Computed values

According to r²SCAN, Fe4As3P2S3 in P1 has a volume per atom of 14.1 Å³/atom.
According to PBE, LaCr3O6 in R3 has a magnetic moment of 0.00 Bohr magnetons per atom.